Calculated properties

According to GGA-PBE, zinc-blende GaAs (F-43m) has a bulk modulus B of 57 GPa. In the lab, GaAs (F-43m) shows a bulk modulus of 75 GPa (cubic).